DFT results

Formula, Symmetry, System, Method, Theoretical energy gap [eV], measured
BaRhGa3, I4mm, -, HSE, 0.00, -
LaPdAs2, "R-3m, rhombohedral", -, PBEsol+DMFT, 0.00, -
rock-salt SrO, Fm-3m, +3.6% shear strain between [001] and [110], GGA-PBEsol, 3.11, unstrained SrO (Fm-3m): band gap 5.8 eV
Ca3Zn, "Pm-3m, cubic", -, HISS, 0.00, -